DFT results

Crystal & System & Functional & Remark & log₁₀ of the net reaction rate per surface site (s⁻¹) at 150 °C, side reactions ignored & log₁₀ of the net reaction rate per surface site (s⁻¹) at 250 °C, side reactions ignored & log₁₀ of the net reaction rate per surface site (s⁻¹) at 350 °C, side reactions ignored \\
\hline
amorphous SiO₂ surface with an OH density of 4.1 nm⁻² & reaction [C5H9O2]* + Hf(NMe2)4 → NMe2* + [C5H9O2]Hf(NMe2)3 (Hf(NMe2)4 = tetrakis(dimethylamido)hafnium) at a full inhibitor layer of pivalic acid (bound by tBuCOOH + OH* → C5H9O2* + H2O; 2.8 per nm²), 1.45 nm² cell, gas at 10 Pa & transition-state theory on rev-vdW-DF2//r2SCAN+rVV10 & not checked against measurements; an unconfirmed saddle; one patch of a glass that a learned potential made; the slab has a lower form; with estimated vibrations & -23.1 & -20.1 & -18.1 \\
a-Si₃N₄ with 4.3 NH₂/nm² and 4.3 NH/nm² & reaction [C4H10N]H* + HfCp(NMe2)3 → [C4H10N]Hf(C5H5)(NMe2)2* + HNMe2 (HfCp(NMe2)3 = (cyclopentadienyl)tris(dimethylamido)hafnium) at a full inhibitor layer of butylamine (bound by BuNH2 → C4H11N*; 1.7 per nm²), less one molecule per cell,, 1.16 nm² cell, gas at 10 Pa & transition-state theory on optB88-vdW//r2SCAN+rVV10 & not checked against measurements; its edge-sharing tetrahedra may be unusually reactive; one patch of a glass that a learned potential made; the slab has a lower form; with estimated vibrations & 3.3 & 2.9 & 1.9 \\